Calculated properties

1. Pd₂CuAu in P4/mmm, no. 123, gold-197 Mössbauer spectra: r2SCAN meta-GGA Au Mössbauer ΔEQ -0.74 mm/s, Vzz at the Au nucleus -6.97 ×10²¹ V/m², EFG asymmetry parameter η at the Au site 0.00
2. Mg₈Ir₂Ag in C2/m, no. 12, iridium-193 Mössbauer spectra: r2SCAN meta-GGA Ir Mössbauer ΔEQ -0.75 mm/s, Vzz at the Ir nucleus -4.87 ×10²¹ V/m², EFG asymmetry parameter η at the Ir site 0.11